DFT results

Formula; System; Theory; Remark; Result
aqueous conversion of [TeO2(OH)(H2O)]⁻ (seesaw, singlet) to [TeO(OH)3]⁻ (seesaw, singlet); atom balance closed with H2O(liq); ωB97M-V/SMD//B3LYP-D4 with 12 explicit outer waters and a learned potential's vibrations; "not checked against measurements; unsure by about 10 kJ/mol"; standard Gibbs free energy change at 25 °C 6.0 kJ/mol
bare TiN(100) surface; "reaction InMe3 → C3H8In* + H* (by C-H scission, on the surface's metal atoms; InMe3 = trimethylindium), lateral cell area: 1.16 nm²"; r2SCAN+rVV10; not checked against measurements; reaction energy to the adsorbed products, relative to the separated reactants -0.53 eV
AlN(0001) surface terminated by NH2 on three quarters of the top Al and by NH3 on the remaining quarter; reaction Mo(MeCp)(CO)2(NO) → Mo(MeCp)(CO)(NO)* + CO (Mo(MeCp)(CO)2(NO) = dicarbonyl(methylcyclopentadienyl)(nitrosyl)molybdenum), lateral cell area: 1.00 nm²; r2SCAN+rVV10; "not checked against measurements; the polar slab has an unscreened field"; "reaction energy to the adsorbed products, relative to the separated reactants 0.51 eV; reaction energy from the separated reactants to the separated products 0.70 eV; gaseous product desorption energy 0.19 eV"
dissociative ionization of gas-phase CH2FO by electron impact to give HCHO⁺ + F + 2e⁻; parent molecule: fluoromethoxy radical; CCSD(T)//ωB97X-D3(BJ); not checked against measurements; 0 K thermochemical threshold energy 12.59 eV
process SiF3(CH3) + S(O)2(OH)(OOH) → SiF3(OCH3) + H2SO4 in the aqueous phase; 1 mol dm⁻³ in pure water, undissociated forms, no explicit solvent; ωB97M-V/C-PCM//B3LYP-D4; checked against only a few measurements; free-energy change ΔG from reactants to products at 25 °C -330.8 kJ/mol
the aqueous half-reaction [Cu(C2H3O2)2(H2O)3] + e⁻ ⇌ [Cu(C2H3O2)2]⁻ + 3 H2O; ligand, in any protonation state: acetate; r2SCAN-D4/SMD//B3LYP-D4 with 12 explicit outer waters; the method's mean absolute error on like measurements is 0.30 V; standard electrode potential vs SHE -0.11 V
clean molybdenum (110) surface; "H2O adsorbed on a full inhibitor layer of bis(dimethylamino)dimethylsilane (bound by SiMe2(NMe2)2 → SiC6H17N2* + ½ H2; 2.0 per nm²), lateral cell area: 1.54 nm²"; r2SCAN+rVV10; includes a rearrangement of the surface; "change in surface dipole moment per simulation cell upon adsorption (positive when its positive end faces outward) 0.13 e Å; work function change upon adsorption -0.15 eV; adsorption-energy ZPE correction 0.09 eV; entropy of adsorption in the harmonic approximation at 250 °C and 1 bar -167 J/(mol K)"
hydroxylated bixbyite In2O3(111), with 3.4 bridging OH per nm²; "C atom (in C9H24HfN3; bonded to 3 H and N; C-N 1.46 Å; one of 2 alike) of the adsorbed product of the step O-H* + Hf(NEtMe)4 → O-Hf(NEtMe)3* + HNEtMe, coverage 0.56 per nm²"; r2SCAN on r2SCAN+rVV10 geometries; the product may have lower forms; "Bader effective charge of carbon in the ground state 0.34 e; net Bader charge of the core-ionized carbon atom, core-hole charge included -0.78 e; core-hole-induced increase in the adsorbate's Bader electron count (overestimates CT) 0.14; initial-state ΔBE(C 1s) range across like atoms (max − min) 0.20 eV"